Q: What does MACE-MPA-0 (machine-learned potential) give for Ti2GaCuS6 in P4/mmm?
A: The lowest ω_opt(Γ) (< 0 if imaginary) is -144.0 cm⁻¹.

Q: What does SevenNet-l3i5+D3(BJ) (machine-learned potential) give for LiInH2F2 in R3m?
A: The volume per atom is 12 Å³/atom.